cubic diamond (C), point defect F_C, charge -1, spin 1, about C3v symmetry, nucleus: C with 4 C at 1.54 to 1.56 Å, 2.56 Å from the atom with the most spin, mean of 6 alike | HSE06 | isotropic ¹³C hyperfine coupling a 4.17 MHz | axial ¹³C hyperfine coupling b (A∥ = a + 2b) 0.65 MHz | net spin on the atom (in its Voronoi cell) 0.006 electrons | net s spin on the atom (in its PAW sphere) 0.001 electrons | net p spin on the atom (in its PAW sphere) 0.004 electrons
4H-SiC, Cl_C–H_i center, 4H polytype, charge +1, spin 1/2, on the quasi-cubic site of C, about C1 symmetry, nucleus: C with 4 Si at 1.83 to 1.90 Å, 1.83 Å from the atom with the most spin | DD-PBE0 on HSE06 geometries | isotropic ¹³C hyperfine coupling a 32.3 MHz | axial ¹³C hyperfine coupling b (A∥ = a + 2b) 1.72 MHz | net spin on the atom (in its Voronoi cell) 0.030 electrons
Si, Ge_Si–C_i center, charge -1, spin 1/2, about Cs symmetry, nucleus: C with 3 Si at 1.76 to 1.80 Å, part of the defect, 1.76 Å from the atom with the most spin | r2SCAN on HSE06 geometries (remark: rough, as it's sensitive to the k-mesh; in a test radical the isotropic part was over 25% off the all-electron value) | isotropic ¹³C hyperfine coupling a 11.0 MHz | axial ¹³C hyperfine coupling b (A∥ = a + 2b) 1.75 MHz
low quartz (SiO2), C_O–N_O center, charge 0, spin 1/2, about C1 symmetry, nucleus: C with 1 N at 1.45 Å and 2 Si at 1.86 to 1.87 Å, part of the defect and with the most spin | r2SCAN on HSE06 geometries (remark: in a test radical the isotropic part was over 25% off the all-electron value) | isotropic ¹³C hyperfine coupling a 119 MHz | axial ¹³C hyperfine coupling b (A∥ = a + 2b) 64.4 MHz